Rb2SnBr2I2 in I4/mmm by HSEsol → calculated smallest direct gap 1.477 eV, hole mass (harmonic mean over directions) 0.161 m_e
Au5Al3 in P4/mmm by MACE-MPA-0 (machine-learned potential) → volume 16.8 Å³/atom
LaZnPO in R-3m by MACE-MPA-0 (machine-learned potential) → shear modulus (Hill average) 48.49 GPa, Young's modulus (Hill average) 125.8 GPa, elastic constant C11 162.0 GPa, elastic constant C12 72.52 GPa, elastic constant C13 65.62 GPa, elastic constant C33 203.8 GPa
Cs6O2ClBr in Cmmm by PBEsol → mean electron effective mass 0.35 m_e